Simulation summary

With r2SCAN+rVV10, we obtain for C6H16Cl4CoN2 (C2/c, no. 15) a mean N Bader volume of 10.1 Å3, a mean H Bader volume of 5.4 Å3, a mean Co Bader volume of 12.8 Å3, a mean C Bader volume of 8.2 Å3 and a mean Cl Bader volume of 33.4 Å3. Calculations on Ba2PdAgSb2 (P-6m2, no. 187) with r2SCAN+rVV10 yield a wavelength of the dip in R(λ) of 420 nm and a reflectivity at the bottom of the spectral dip of 26 %. With r2SCAN+rVV10, we obtain for C11H8FeN4O7 (P-1, no. 2) a bulk/shear modulus ratio of 3.08, a longitudinal sound velocity of 4.31 km s⁻¹, a shear wave velocity of 2.05 km s⁻¹, an average acoustic velocity of 2.31 km s⁻¹, a T_D of 307 K and a minimum lattice thermal conductivity of 0.93 W/mK. Calculations on Ni4GaSn (Pmc21) with r²SCAN yield a mean net atomic charge of Ni from Bader analysis of -0.21 e, a mean net atomic charge of Ga from Bader analysis of 0.36 e and a mean net atomic charge of Sn from Bader analysis of 0.46 e. With r2SCAN+rVV10, we obtain for NaTl2AsI6 (R3) a calculated smallest same-k valence-to-conduction gap with SOC of 2.06 eV. Calculations on Sr2MgBiP (Cmc21, no. 36) with r2SCAN+rVV10 yield a mean net atomic charge of Sr from Bader analysis of 1.39 e, a mean net atomic charge of Mg from Bader analysis of 1.52 e, a mean net atomic charge of Bi from Bader analysis of -2.11 e and a mean net atomic charge of P from Bader analysis of -2.19 e. With r²SCAN, we obtain for Y3Zn3Ga8 (Immm, no. 71) an intensity reflection coefficient at 450 nm of 62 %, an intensity reflection coefficient at 550 nm of 60 %, an intensity reflection coefficient at 633 nm of 60 % and an intensity reflection coefficient at 650 nm of 60 %. With r2SCAN+rVV10 shifted to the HSE06 gap, we obtain for C26H34N4O6S2 (P-1, no. 2) a static index of refraction (electronic only) of 1.75, a high-frequency dielectric constant of 3.06, a n at 589 nm of 1.80, a Δn(λ → ∞) of 0.402, a double refraction for 589 nm light of 0.466 and a V_d of 21. Calculations on TiNb (Pmma) with r²SCAN yield a mean net atomic charge of Ti from Bader analysis of 0.65 e and a mean net atomic charge of Nb from Bader analysis of -0.65 e. Calculations on Ba2LaMnTe5 (Cmc21) with r2SCAN+rVV10 yield a VB1–VB2 splitting in the spin channel of the VBM of 0.00 eV. Calculations on TiVAu (P4/nmm, no. 129) with r²SCAN yield a bulk modulus B_0 of 132 GPa. With r2SCAN+U, we obtain for CuMn2O6 (P-31m, no. 162) an interband imaginary permittivity ε″ at 3 eV of 6.5 and an interband imaginary permittivity ε″ at 5 eV of 7.0.